rhombohedral Bi2Te3 (space group R-3m), Mo at the Bi position; HSE06; distance from the Mo atom to its nearest neighbour, Te (charge 0) 2.83 Å; displacement of the Mo atom from the lattice site (charge 0) 0.28 Å